Heusler Co2FeSn in Fm-3m by DFT-LDA -> heat of formation 0.00 eV/atom
Sr2N2Cl in C2/c, no. 15 by DFT-LDA (remark: doubtful: it includes the strain energy of another functional's geometry) -> heat of formation -1.51 eV/atom
W2Ti in Fd-3m, no. 227 by MS1 -> heat of formation 0.00 eV/atom
AlZn2YSi in Imm2, no. 44 by r2SCAN-L -> heat of formation -0.39 eV/atom
AlKCs2Cl6 in Fm-3m, no. 225 by MS2 (remark: doubtful: it includes the strain energy of another functional's geometry) -> heat of formation -2.02 eV/atom
tin(IV) selenide in Fdd2, no. 43 by DFT-LDA (remark: doubtful: it includes the strain energy of another functional's geometry) -> heat of formation -0.21 eV/atom; vs lab value: SnSe2 (P-3m1): formation enthalpy = -124.7 kJ/mol (298 K)
Hg2Cd4S4TeSe in P1, no. 1 by PET-MAD-S 1.6 (machine-learned potential) -> heat of formation -0.57 eV/atom
Cu2NiAg in Pmm2, no. 25 by DFT (PBEsol) -> heat of formation 0.12 eV/atom
In2GaBAs4 in Pmm2 by r2SCAN meta-GGA -> heat of formation -0.15 eV/atom
ordered Hf0.25Ti0.75RhAs in P-43m, no. 215 by PET-OMAD-S (machine-learned potential) -> heat of formation -0.91 eV/atom
ScIn3Se4Te2 in Cm by DFT-LDA (remark: doubtful: it includes the strain energy of another functional's geometry) -> heat of formation -0.65 eV/atom
Ti2VHfN4 in Cmmm, no. 65 by HSE06 hybrid DFT (remark: doubtful: it includes the strain energy of another functional's geometry) -> heat of formation -1.59 eV/atom
InCuAuPd in Pmmm, no. 47 by DFT (PBEsol) -> heat of formation -0.27 eV/atom
GaAuS2 in R-3m, no. 166 by LAK (remark: doubtful: it includes the strain energy of another functional's geometry) -> heat of formation -0.60 eV/atom
Au3NiMg2 in R-3m, no. 166 by DFT (PBEsol) -> heat of formation -0.29 eV/atom
HfNa2Li2Te4 in C222, no. 21 by rev-vdW-DF2 -> heat of formation -0.68 eV/atom